DFT results

Within HSE06 (relaxed in HSE06) + transition-state theory with r2SCAN prefactors, interstitial H in amorphous InGaZnO4 of low density (5.24 g/cm³) (168-atom sample no. 8) (remark: a learned potential made the glass; the activation energy is too high, to judge by measurements) is found to have a log10 D (cm²/s) at 100 °C, q = +1 of -19.4, a log10 D (cm²/s) at 200 °C, q = +1 of -15.8, a log10 D (cm²/s) at 300 °C, q = +1 of -13.5 and a log10 D (cm²/s) at 400 °C, q = +1 of -11.9.